r2SCAN+rVV10 run on P42/nmc HfO2 containing 6.25 cation% La, 6.25 cation% Y and compensating vacancies on 3.12% of O sites, zero pressure, one Hf28La2Y2O62 SQS (remark: not checked against measurements; the tetragonal cell is distorted, and is tetragonal only on average) finished: shortest edge of the pseudocubic cell = 5.115 Å, middle edge of the pseudocubic cell = 5.117 Å, longest edge of the pseudocubic cell = 5.161 Å
DFT-PBEsol run on Ga-doped monoclinic Hf0.5Zr0.5O2 (P21/c) with Ga on 6.25% of cation sites and charge-compensating vacancies on 1.56% of O sites, lattice-matched to the polar phase's (001) plane under +1% biaxial strain, own minimum-energy orientation, cation disorder from a single Hf15Zr15Ga2O63 SQS (remark: not checked against measurements) finished: shortest edge of the pseudocubic cell = 5.073 Å, middle edge of the pseudocubic cell = 5.159 Å, longest edge of the pseudocubic cell = 5.288 Å
DFT-r2SCAN run on tetragonal HfO2 (P42/nmc) doped with nitrogen on 3.12% of the anion sites, charge-balanced by oxygen vacancies on 1.56% of the O sites, in its most stable orientation for a coherent match to the (111) plane of the polar polymorph under 0% biaxial strain, Hf32O61N2 supercell (remark: not checked against measurements; the tetragonal cell is distorted, and is tetragonal only on average) finished: shortest edge of the pseudocubic cell = 5.083 Å, middle edge of the pseudocubic cell = 5.103 Å, longest edge of the pseudocubic cell = 5.171 Å
DFT-HSE06 run on monoclinic P21/c HfO2 co-doped with Al (6.25%) and P (6.25%) on the cation sublattice, zero pressure, one Hf28Al2P2O64 SQS (remark: not checked against measurements) finished: shortest edge of the pseudocubic cell = 5.112 Å, middle edge of the pseudocubic cell = 5.159 Å, longest edge of the pseudocubic cell = 5.326 Å
DFT-HSE06 run on scandium and fluorine co-doped monoclinic HfO2 (P21/c) with cation-site and anion-site dopant fractions of 6.25% and 3.12% respectively, zero pressure, one Hf30Sc2O62F2 SQS (remark: not checked against measurements) finished: shortest edge of the pseudocubic cell = 5.131 Å, middle edge of the pseudocubic cell = 5.168 Å, longest edge of the pseudocubic cell = 5.303 Å
DFT-r2SCAN run on monoclinic (P21/c) HfO2 with La on 3.12% of the cation sites, Al on 3.12% of the cation sites and compensating vacancies on 1.56% of the O sites, stress-free, one quasi-random Hf30LaAlO63 cell (remark: not checked against measurements) finished: shortest edge of the pseudocubic cell = 5.117 Å, middle edge of the pseudocubic cell = 5.172 Å, longest edge of the pseudocubic cell = 5.307 Å
r2SCAN+rVV10 run on Sc-doped antipolar orthorhombic Pbca Hf0.5Zr0.5O2 with 6.25% Sc on the cation sites and 1.56% charge-compensating O vacancies on the O sites, lattice-matched to the polar phase's (111) plane under +3% biaxial strain, own minimum-energy orientation, cation disorder from a single Hf15Zr15Sc2O63 SQS (remark: not checked against measurements) finished: shortest edge of the pseudocubic cell = 5.086 Å, middle edge of the pseudocubic cell = 5.141 Å, longest edge of the pseudocubic cell = 5.288 Å
DFT-PBEsol run on monoclinic (P21/c) Hf0.5Zr0.5O2 with Ge on 6.25% of the cation sites, clamped to the polar phase's (001) plane at +3% biaxial strain, in its own lowest orientation, one quasi-random Hf15Zr15Ge2O64 cell (remark: not checked against measurements) finished: shortest edge of the pseudocubic cell = 5.061 Å, middle edge of the pseudocubic cell = 5.165 Å, longest edge of the pseudocubic cell = 5.425 Å
DFT-r2SCAN run on HfO2, antipolar o-phase (Pbca), W on 12.5% and compensating vacancies on 6.25% of cation sites, zero pressure, one Hf26W4O64 SQS (remark: not checked against measurements) finished: shortest edge of the pseudocubic cell = 4.973 Å, middle edge of the pseudocubic cell = 5.060 Å, longest edge of the pseudocubic cell = 5.209 Å
DFT (LDA) run on P42/nmc tetragonal HfO2, La on 12.5% of cation sites, compensating O vacancies on 3.12% of O sites, lattice-matched to the polar phase's (111) plane under 0% biaxial strain, own minimum-energy orientation, cation disorder from a single Hf28La4O62 SQS (remark: not checked against measurements; the tetragonal cell is distorted, and is tetragonal only on average; nearer to cubic than to tetragonal) finished: shortest edge of the pseudocubic cell = 5.083 Å, middle edge of the pseudocubic cell = 5.099 Å, longest edge of the pseudocubic cell = 5.134 Å
DFT-PBEsol run on Ti:HfO2 in the antipolar Pbca phase, 6.25 cation% Ti, lattice-matched to the polar phase's (111) plane under -1% biaxial strain, own minimum-energy orientation, cation disorder from a single Hf30Ti2O64 SQS (remark: not checked against measurements) finished: shortest edge of the pseudocubic cell = 4.960 Å, middle edge of the pseudocubic cell = 5.015 Å, longest edge of the pseudocubic cell = 5.190 Å
DFT-PBEsol run on antipolar orthorhombic (Pbca) Hf0.5Zr0.5O2 with Ba on 3.12% of the cation sites and compensating vacancies on 1.56% of the O sites, stress-free, one quasi-random Zr16Hf15BaO63 cell (remark: not checked against measurements) finished: shortest edge of the pseudocubic cell = 5.011 Å, middle edge of the pseudocubic cell = 5.092 Å, longest edge of the pseudocubic cell = 5.256 Å
DFT (LDA) run on (La, Nb):HfO2, antipolar orthorhombic Pbca, La/(all cations) = 6.25%, Nb/(all cations) = 6.25%, zero pressure, one Hf28La2Nb2O64 SQS (remark: not checked against measurements) finished: shortest edge of the pseudocubic cell = 4.988 Å, middle edge of the pseudocubic cell = 5.036 Å, longest edge of the pseudocubic cell = 5.194 Å
DFT-PBEsol run on carbon-doped Hf0.5Zr0.5O2, monoclinic P21/c polymorph, 12.5% cation-site doping, zero pressure, one Hf14Zr14C4O64 SQS (remark: not checked against measurements) finished: shortest edge of the pseudocubic cell = 5.128 Å, middle edge of the pseudocubic cell = 5.186 Å, longest edge of the pseudocubic cell = 5.322 Å
DFT (LDA) run on monoclinic P21/c HfO2 co-doped with Al (3.12%) and Nb (3.12%) on the cation sublattice, zero pressure, one Hf30AlNbO64 SQS (remark: not checked against measurements) finished: shortest edge of the pseudocubic cell = 5.035 Å, middle edge of the pseudocubic cell = 5.118 Å, longest edge of the pseudocubic cell = 5.213 Å
DFT-r2SCAN run on monoclinic P21/c HfO2 co-doped with Lu (3.12%) and Ta (3.12%) on the cation sublattice, zero pressure, one Hf30LuTaO64 SQS (remark: not checked against measurements) finished: shortest edge of the pseudocubic cell = 5.116 Å, middle edge of the pseudocubic cell = 5.183 Å, longest edge of the pseudocubic cell = 5.296 Å